Calculated properties

- amorphous MoN with one Mo atom replaced by Ag, avg. over sites: RPBE on r²SCAN geometries (remark: not checked against measurements; a learned potential made the glass; other atoms move most in some hops; some hops end in hardly any well; only 2 sites gave a value; sites were chosen for an easy hop of the host's atom) migration energy for exchange with a neighbouring Mo vacancy 0.36 eV